First-principles data

[scalar-relativistic ωB97M-V] an isolated pair of neutral N and Tl atoms, lowest electronic state found, relative to the separate atoms (remark: not checked against measurements; lacks spin-orbit coupling, which matters here): interaction energy ΔE_int at 0.8 Å = 171.8 eV, interaction energy ΔE_int at 0.9 Å = 104.8 eV, interaction energy ΔE_int at 1 Å = 64.54 eV, interaction energy ΔE_int at 1.1 Å = 39.62 eV, interaction energy ΔE_int at 1.2 Å = 23.98 eV, interaction energy ΔE_int at 1.3 Å = 14.19 eV
[PBE0-D3(BJ)//ωB97X-D3(BJ)] gaseous LaI3, name: lanthanum triiodide (remark: not checked against measurements): adiabatic ionization energy (rearranged cation) = 8.51 eV, adiabatic EA = 1.87 eV
[r²SCAN] tungsten in place of an titanium atom in amorphous Ti38B25N37, sample mean, one value per site (remark: not checked against measurements; a learned potential made the glass; the electronic state varies in some hops; sites were chosen for an easy hop of the host's atom): barrier to jump into a neighbouring Ti vacancy = 1.98 eV, relative activation energy for vacancy hopping vs Ti (barrier difference less binding) = 0.92 eV
[r2SCAN+rVV10] free-standing ZrO2 slab (parent phase: monoclinic P21/c, orientation: (001), cation layers: 6), each surface carrying 2 added HF per 27 Å² (remark: not checked against measurements): interlayer relaxation between cation layers 1 and 2 relative to the bulk (numbered from the surface, averaged over both faces) = 0.5 %, interlayer relaxation between cation layers 2 and 3 relative to the bulk (numbered from the surface, averaged over both faces) = -0.7 %, interlayer relaxation between cation layers 3 and 4 relative to the bulk (numbered from the surface, averaged over both faces) = -0.4 %
[RPBE ΔSCF on r2SCAN+rVV10 geometries] clean RuAl(110), surface Ru atom (bonded to H, 6 Al and 4 Ru, and to S of the adsorbate; 0.2 Å above the adsorbate-free surface's top heavy atom) beside reacted BuSH (split into C4H9S (on Ru) and H (on Ru)), areal coverage of 1.00 per square nanometer (remark: its lab check passed, but had no case like this; its calibration, in a metal, may not carry over; other products may be lower): Fermi-referenced Ru 3d5/2 XPS binding energy calibrated to a single measured peak = 279.11 eV
[B3LYP-D4/C-PCM] second intermediate in the aqueous cleavage of the Sb-O bond of Sb(OH)2-OSb(OH)2 (a cluster model of the native oxide of a III-V compound of Sb) by water, 3 further explicit waters, in pure water, associative path; at this point: adduct: Sb(central)–O(leaving) bond length = 2.209 Å
[DFT-LDA] ZrO2:Ge (Pca2₁, Ge on 6.25% of cation sites), Zr30Ge2O64 SQS (one configuration), (001) film, in-plane strain -1% biaxial, single domain, long axis labelled 1, polarization axis labelled 3 with its sense taken from the fluorite parent (remark: not checked against measurements): piezoelectric coefficient e33 = -1.72 C/m2, piezoelectric coefficient e31 = -1.26 C/m2, piezoelectric coefficient e32 = -2.06 C/m2, piezoelectric coefficient e15 = -0.13 C/m2, piezoelectric coefficient e24 = 0.99 C/m2
[RPBE on rev-vdW-DF2 geometries] one V atom on free-standing pristine monolayer 1H-NbS2 (remark: not checked against measurements): permeation barrier across the sheet, referenced to the landing site = 2.65 eV
[r2SCAN+rVV10] a free-standing (110) film of 10 cation layers cut from zinc blende (F-43m) AlN, indexed on a 4.4 × 4.4 × 4.4 Å cell, 2×2 cell, with 5 H2O taken up on each face per 54 Å² cell (remark: not checked against measurements): ⟨M–O⟩ bond length of 3-coordinated surface O atoms = 1.82 Å, average q_Bader of surface O bound to 3 cations = -1.69 e, ⟨M–OH⟩ bond length for surface OH on 1 metal center = 1.75 Å, average q_Bader of surface OH bound to 1 cation = -0.84 e
[DFT-LDA] perovskite SrTiO3/LaAlO3 (111) superlattice, repeating sequence of 1 then 1 cation planes, unstressed cell (remark: not checked against measurements): total energy relative to the perovskite end members (0.5 SrTiO3 + 0.5 LaAlO3) = 30.4 meV per formula unit
[RPBE on rescaled rev-vdW-DF2 geometries] Ge in place of one Ta atom in the top plane of the Ta(110) surface (remark: the same calculation in rev-vdW-DF2 missed its lab check on pure metals): substitution energy of Ge for Ta relative to bulk Ge and bulk Ta = -1.18 eV, impurity segregation energy, E(this site) − E(same site type 4.6 Å deep) = -0.90 eV
[DD-RSH-CAM] zinc-blende gallium antimonide (F-43m), Al on the Ga site: stable dopant charge state q (the only one) = 0.00 e
[RPBE ΔSCF on r2SCAN+rVV10 geometries] bare (111)-oriented copper surface, C atom (in C2H5S; bonded to 3 H and C) of the adsorbed product of the step EtSH → SEt* + H* (EtSH dissociates at a bond to H), areal coverage of 1.14 per square nanometer (remark: not checked against measurements; the product may have lower forms): core-level C 1s binding-energy shift (relative to C bonded to 3 H and C in gaseous EtSH, after adding the adsorbate-free surface's work function) = -1.61 eV
[ωB97M(2)//PBE0-D3(BJ)] gas-phase reaction TaCl4(NMe2) → TaHCl4 + MeN=CH2 (remark: not checked against measurements): reaction enthalpy at 298 K = 215.6 kJ mol⁻¹
[PW6B95-D3(BJ)//ωB97X-D3(BJ)] gas-phase reaction SiCl(CH3)3 + SiH3NHSiH3 → Si(CH3)3(N(SiH3)2) + HCl, second reactant: a molecular model of an imide bridge; surface modeled: silicon nitride (remark: not checked against measurements): ΔH‡ (298 K, singlet path, vs. separated reactants) = 115.8 kJ mol⁻¹
[ωB97M-V//ωB97X-D3(BJ)] gas-phase reaction Hf(CH3)2Cp2 + Si(OH)2(OSiH3)2 → Hf(OSi(OH)(OSiH3)2)(CH3)Cp2 + CH4, second reactant: a molecular model of a geminal silanol; surface modeled: silica (remark: not checked against measurements): enthalpy of reaction at 298 K = -206.6 kJ mol⁻¹, Gibbs free energy change for the reaction at 100 °C and 1 bar = -178.4 kJ mol⁻¹, Gibbs free energy change for the reaction at 200 °C and 1 bar = -169.9 kJ mol⁻¹, Gibbs free energy change for the reaction at 300 °C and 1 bar = -161.1 kJ mol⁻¹, Gibbs free energy change for the reaction at 400 °C and 1 bar = -152.0 kJ mol⁻¹
[HSE06 ΔSCF on r2SCAN geometries] amorphous In-Ga-Zn oxide (In:Ga:Zn = 1:3:2), O atom (of those within 4 Å) whose 1s level changes most at an O vacancy holding two H (charge 0) (remark: not checked against measurements; a learned potential made the glass; some sites aren't minima in HSE06; some sites include a lasting rearrangement of the glass): O 1s BE shift vs. the defect-free film's O mean (average of 6 sites) = -0.18 eV, O 1s core-level binding energy shift relative to the O average in the defect-free film (minimum over 6 sites) = -0.43 eV, XPS binding-energy shift of O 1s from the oxygen average in the defect-free film (highest value among 6 sites) = 0.42 eV, 1σ spread of the O 1s core-level binding-energy shift over 6 sites = 0.31 eV
[transition-state theory on r2SCAN+rVV10] H-covered silicon (001) surface with 2×1 periodicity, apart from the reaction site, containing one subsurface Sb atom just under the reaction site, reaction Si2H6(g) → SiH3* + SiH3* (dissociative adsorption) at the two atoms of one dimer (bare Si and bare Si), lateral cell area of 2.36 nm² (remark: this method missed its lab check on barriers; a lower path may exist): log10 of the number of barrier crossings per second per free site from the gas at 1 Torr, 400 °C = -5.8, log10 of the number of barrier crossings per second per free site from the gas at 1 Torr, 600 °C = -4.0, log10 of the number of barrier crossings per second per free site from the gas at 1 Torr, 800 °C = -2.8, log10 of the number of barrier crossings per second per free site from the gas at 1 Torr, 1000 °C = -2.0, lg(k/s⁻¹), adsorbed state → TS, at 400 °C = 1.9, lg(k/s⁻¹), adsorbed state → TS, at 600 °C = 4.3
[rev-vdW-DF2] adlayer of WCp on W(110), lateral cell area: 1.78 nm² (remark: not checked against measurements): E_f per adsorbate at 5.1 nm⁻² (average, referenced to W(s), CH4(g) and H2(g)) = 5.35 eV
[HISS + transition-state theory with r2SCAN prefactors] V_O in low-density a-InGaZnO4 (4.75 g/cm³), simulation cell of 168 atoms, sample ID 2 (remark: a learned potential made the glass; not checked against measurements): Ea from an Arrhenius fit of the defect diffusivity over 100–400 °C, charge state +2 = 2.09 eV, log10 of the diffusion pre-exponential factor D0 in cm²/s, charge state +2, 100 to 400 °C = 0.0
[HSE06 on r2SCAN+rVV10 geometries] Sc-substituted AlN in the zinc blende structure, with a Sc cation site fraction of 58.3%, 0 GPa, Sc28Al20N48 quasirandom supercell, single configuration (remark: not checked against measurements): energy relative to the rock salt phase = 225.5 meV per formula unit
[HSE06-D3(BJ)//r2SCAN+rVV10] amorphous HfO2 with 6.7 OH per nm², carrying the product of O-H* + RuO4 → O-RuO3(OH)*, reaction RuO3(OH)* + H2 → (RuO3(OH)·H2)* (with its H-H bond parted), slab cell with a surface area of 1.19 nm² (remark: not checked against measurements; one patch of a glass that a learned potential made): surface reaction barrier starting from the adsorbed state = 0.11 eV, transition-state energy relative to the separated reactants = -0.04 eV, energy change of reaction from isolated reactants to adsorbed products = -4.52 eV
[LAK + Boltzmann transport with a constant mean free path] lanthanum tritelluride (Cmcm), relaxed using the r2SCAN functional, a the shortest axis and b the longest (remark: not checked against measurements; without dispersion, so weakly bound layers or chains may lie too far apart): transverse ordinary magnetoresistance Δρ/ρ0 (three-axis mean, B × mean free path = 100 T·nm) = 2.3 %, transverse ordinary magnetoresistance Δρ/ρ0 (three-axis mean, B × mean free path = 1000 T·nm) = 95 %, three-axis-averaged longitudinal orbital magnetoresistance at Bλ = 100 T·nm = 0.51 %, three-axis-averaged longitudinal orbital magnetoresistance at Bλ = 1000 T·nm = 17 %
[RPBE//rev-vdW-DF2] cyclic C(CHC)CHCHCHCH adsorbed on the Ir(111) surface (remark: the same calculation in rev-vdW-DF2 missed its lab check): energy of formation from CH4(g) and H2(g) = 8.78 eV
[LC-ωPBE-D3(BJ)/SMD//B3LYP-D4] the aqueous oxidation of the Si-H bond of Si(SiH3)(SnH3)(OH)-H (a cluster model of SiGeSn) by HO2⁻, 3 further explicit waters, etchant at 1 mol/L, multistep oxidation (remark: this method missed its lab check): Gibbs free energy barrier at 25 °C (largest rise from the reactants or any preceding minimum) = 93.9 kJ mol⁻¹, base-10 logarithm of the per-bond Eyring rate in s⁻¹ at 25 °C and an etchant concentration of 1 mol L⁻¹ = -3.7
[GGA-PBEsol] wurtzite AlN with substitutional Be (2.08% of cations) and substitutional O (2.08% of anions), 0 GPa, Al47BeN47O quasirandom supercell, single configuration (remark: the same calculation in r2SCAN+rVV10 missed its lab check): optical dielectric constant normal to the c-axis = 4.51, εzz^∞ (z ∥ c) = 4.73
[r2SCAN+rVV10//rev-vdW-DF2] surface step SiN(ads) → N(ads) + Si(ads) on TaSi2(10-12) with Si termination (remark: the same calculation in rev-vdW-DF2 missed its lab check): energy barrier for the surface reaction from the adsorbed initial state = 1.04 eV
[RPBE//r2SCAN+rVV10] hydroxylated rutile SnO2(110) at terminal and bridging OH coverages of 4.7 and 4.7 per nm², reaction O-H* + InCl3 → O-InCl2* + HCl (first ligand exchange), lateral cell area of 1.29 nm² (remark: r2SCAN+rVV10 missed its lab check on barriers; other bonds change too; sensitive to the slab's thickness): barrier height referenced to the adsorbed state = 1.00 eV, transition-state energy relative to the separated reactants = 0.56 eV, barrier for the back reaction of the adsorbed products = 0.14 eV, overall activation energy, largest rise from any state to a later one, with desorption included = 1.00 eV
[scalar-relativistic ωB97M-V] isolated neutral Cl–Cl atom pair, state: lowest found, energy reference: free atoms (remark: not checked against measurements): interaction energy ΔE_int at 0.15 Å = 10259.5 eV, interaction energy ΔE_int at 0.2 Å = 5894.0 eV, interaction energy ΔE_int at 0.25 Å = 3728.7 eV, interaction energy ΔE_int at 0.3 Å = 2567.1 eV, interaction energy ΔE_int at 0.35 Å = 1822.6 eV, interaction energy ΔE_int at 0.4 Å = 1291.3 eV
[r2SCAN-D4//ωB97X-D3(BJ)] the gas-phase dissociative electron attachment e⁻ + Ta(NtBu)Br → TaBr⁻ + NtBu (remark: not checked against measurements; a ground state's spin is unsure): 0 K thermochemical limit for the reaction = 4.77 eV
[ωB97M-V//ωB97X-D3(BJ)] an intermediate of the gas-phase ligand exchange TiF4 + AlH(CH3)2 → TiHF3 + Al(CH3)2F, singlet, with both the old and the new bonds (remark: not checked against measurements): relative enthalpy at 298 K (vs. separated reactants) = -95.7 kJ mol⁻¹
[GGA-PBEsol] 3-atom Pt cluster on the bare α-Al2O3(0001) surface, not reacted with the substrate (remark: the same calculation in r2SCAN+rVV10 missed its lab check; the flat form isn't level): energy of the heaped or upright form less the flat-lying form = 0.29 eV